First-principles data

Q: What does r²SCAN give for tetragonal Hg$_{2}$GeSiAs$_{4}$ (No. 121)?
A: The cell volume per atom is 24.9 Å³ per atom.

Q: What does MACE-MPA-0 (machine-learned potential) give for cubic Sr$_{2}$AgZn (No. 225)?
A: The cell volume per atom is 30.9 Å³ per atom.

Q: What does r²SCAN give for tetragonal ordered ZnS$_{0.6}$Se$_{0.4}$ (No. 119)?
A: The cell volume per atom is 20.8 Å³ per atom.

Task: estimate the HSE result for trigonal molybdenum hemicarbide (No. 162).
Answer: cell volume per atom 12.2 Å³ per atom